{"compound": "orthorhombic UCdO4", "space_group": "Cmmm, #65", "system": "(010) slab, 7.1 Å slab", "method": "HSEsol", "calculated band gap [eV]": 3.8}
{"compound": "tetragonal CoNi2Al2", "space_group": "I4/mmm, #139", "method": "r2SCAN", "calculated band gap [eV]": 0.0}